Computed values

DFT-r2SCAN predicts that Hf3TiPt6 (space group Amm2) (-0.5% biaxial strain in the (001) plane) has a N(E) within ~0.2 eV of EF of 0.477 states/eV per atom, an E(ε) − E(0) of 0.992 meV/atom and an average of the two in-plane principal stresses (tension taken as positive) of -1.808 GPa.